Computed values

Calculations on the (001) surface of Sc3BiTe2 (Immm) (6.2 Å film) with r²SCAN+SOC yield a work function of 3.1 eV. With r2SCAN, we obtain for platinum incorporated on the rhodium sublattice (Pt_Rh) in BiRhF6 (R-3) (1/4 substitution) a net spin moment of the cell of 1 μB and a largest spin moment on one atom of 0.614 μB. With HSE03, we obtain for Mn3B4 (100) (Immm) (film thickness 4.4 Å) a calculated band gap of 0.0 eV. As measured, bulk Mn3B4 (Immm) has a band gap of 0 eV (metallic, no gap). With HISS, we obtain for the (0001) surface of TaRh3 (P63/mmc) (8.8 Å film) a calculated band gap of 0.0 eV. Calculations on a (110) film of Sc2PtSn (about 9 Å thick (on the ordered crystal's own axes)) with r2SCAN yield a density of states within about 0.2 eV of the Fermi level of 0.348 states/eV per atom. With MS-PBEl, we obtain for PbCd3Se2Te2 (010) (Amm2) (film thickness 5.0 Å) an electron affinity of 4.1 eV. With r2SCAN, we obtain for VCoGe (010) (Pnma) (film thickness 7.3 Å) a density of states within about 0.2 eV of the Fermi level of 0.889 states/eV per atom. With SevenNet-0 (machine-learned potential), we obtain for a neutral oxygen-site vacancy (V_O) in Ti6NO2 (P-31m) (relative to the pure elements, supercell of 27 atoms) a formation energy of 5.4 eV.